Simulation summary

WC run on Ba2CdAs2 (100) (Cmc2_1), 6.8 Å film finished: ionization energy = 3.40 eV
EAM (force field) run on CoCu (100) (C2/m), 16.5 Å film finished: γ_surf = 1.69 J/m2